TaZn in P4/mmm | r2SCAN | mean Bader basin volume (Ta) 17.0 Å³ | mean Bader basin volume (Zn) 14.9 Å³